- Ga3RbCl8 (C2/m): r2SCAN+rVV10 electron effective mass along b 1.2 m0, CB effective mass m_e* at 17° from the a* direction 1.4 m0, m_e* at 17° from c 4.1 m0
- CrIn3Na3Br8 (C2/m): r2SCAN+U+rVV10 electron effective mass along b 2.1 m0, m_e*[001] 2.1 m0, electron effective mass perpendicular to the bc plane 40 m0